{"formula": "bare Si0.5Ge0.5(100), with buckled dimers (p(2×2))", "case": "S atom (bonded to 2 H, and to Si of the surface) of intact adsorbed H2S, coverage 0.82 per nm²", "xc": "HSE06 ΔSCF on r2SCAN+rVV10 geometries", "remark": "its lab check passed, but had no case like this; one random arrangement of the alloy; at best metastable, as a reacted form is lower", "S 2p3/2 binding energy (referenced to the vacuum level of the adsorbate-free surface, calibrated to one measured line) [eV]": 169.39}
{"formula": "amorphous gallium-zinc oxide (2:1 Ga:Zn)", "case": "Ga atom (bonded to 5 O; 3.50 Å from the defect) at an O vacancy (charge 0; the missing O was bonded to 2 Ga and 1 Zn; nearest metals Ga at 1.4 Å, Zn at 1.7 Å, Ga at 1.8 Å, Zn at 3.3 Å and Ga at 3.5 Å)", "xc": "r2SCAN meta-GGA", "remark": "such values missed their lab check; a learned potential made the glass", "C_Q (e²qQ/h) of ⁷¹Ga [MHz]": 16.7, "quadrupolar asymmetry": 0.59}